Compound, Space group, Theory, Bulk modulus B_0 [GPa]
hexagonal NbNiSi, #186, GGA-PBEsol, 202
monoclinic Ag4Au2In, #8, PET-OMAD-S (machine-learned potential), 116